| Compound | Case | Method | Remark | Result |
|---|---|---|---|---|
| polar orthorhombic (Pca21) ZrO2 with Nd on 6.25% of the cation sites and compensating vacancies on 1.56% of the O sites | (111) film at 0% biaxial strain, one quasi-random Zr30Nd2O63 cell, uniform polarization reversal with oxygen crossing the cation planes, through Pbcm | HSE06 on r2SCAN+rVV10 geometries | 4f levels left out | theoretical band gap (at the transition state) 4.81 eV |
| alpha-Al2O3 | Cl_{O}-Ge_{Al}, charge +1, spin 1/2, about C1 symmetry, nucleus: O with 1 Ge at 1.83 Å and 3 Al at 1.85 to 2.02 Å, 1.83 Å from the atom with the most spin | HSE06 hybrid DFT | this charge is never the stable one; the sign means little, as η is near 1 | nuclear quadrupole coupling constant of ¹⁷O -2.82 MHz; η 0.96 |
| a single Fe adatom on bare CoSi2(111), ending in a Si-Co-Si trilayer | - | r2SCAN+rVV10 | - | shortest distance to an Si atom at the most stable adsorption site 2.35 Å; elevation above the unadsorbed surface's outermost atom at the energetically lowest site 0.72 Å; Bader charge q in the most favorable site 0.36 e; adatom local spin magnetic moment, magnitude, by Hirshfeld analysis at the energetically most favourable site 2.86 μB |
| Ge(100)-(2×1), with one OH and one H on each dimer, and every OH on the same side of the row | Mo atom (bonded to 2 O and 2 Cl, and to O of the surface) of intact adsorbed MoO2Cl2, coverage 0.78 per nm² | HSE06 ΔSCF on r2SCAN+rVV10 geometries | its lab check passed, but had no case like this; its calibration, in a metal, may not carry over; less sure, as electrons probably drifted into a level that the hole pulls down; functionals disagree widely; less sure for a transition metal in a compound | Mo 3d5/2 BE (vs. E_vac of the adsorbate-free surface, one-point calibration to experiment) 236.98 eV |